Task: estimate the DFT (PBE) result for WVSe₄ (P-6m2).
Answer: DOS within ~0.2 eV of E_F 0.211 states/eV per atom, DOS spin polarization near E_F -34.11 % and maximum local spin moment 1.112 μB

Q: What does AM05 give for L12 trinickel silicide ((001) in-plane biaxial strain of -1%) (remark: doubtful)?
A: The DOS within ~0.2 eV of E_F is 0.452 states/eV per atom.